Simulation summary

Compound  Space group  Case  Method  Mean atomic volume [Å^3/atom]
Cs2KRbPt2C4  Cm  under biaxial strain of -3% in the (010) plane  PET-OMat-S (machine-learned potential)  27
Sr2Zn3  P-3m1  -  vdW-DF-cx  27
BaBO3  P1  at a pressure of 3 GPa  DFT-r2SCAN  14
ScZnGaIn  Pmmm  -  DFT-r2SCAN  18